First-principles data

With r2SCAN meta-GGA, we obtain for Dy3Cu4Si4 (Immm) an elastic constant (C11) of 227 GPa, an elastic constant (C12) of 75.8 GPa, an elastic constant (C13) of 57.6 GPa, an elastic constant (C22) of 211 GPa, an elastic constant (C23) of 53.2 GPa and an elastic constant (C33) of 237 GPa.
Calculations on MoAl12 (Im-3) with r2SCAN meta-GGA (remark: metallic, and in good metals electrons carry most of the heat) yield an electronic thermal conductivity by Wiedemann Franz at 300 K of 33 W/(m K), a bulk over shear modulus of 1.49, a longitudinal sound speed of 7.47 km/s, a transverse sound speed of 4.45 km/s, a mean sound speed of 4.92 km/s, a Debye temperature of 576 K and a minimum lattice thermal conductivity of 1.4 W/(m K).